DFT results

Formula, Case, Functional, Remark, Energy of formation from H2(g) [eV]
atomic H adsorbed on Ru(0001) precovered with 1.3 chd per nm², "1.59 nm² cell, chd: 1,3-cyclohexadiene", r²SCAN+rVV10//rev-vdW-DF2, the same calculation in rev-vdW-DF2 missed its lab check on clean surfaces; the search may have missed a lower arrangement of the layer, -0.70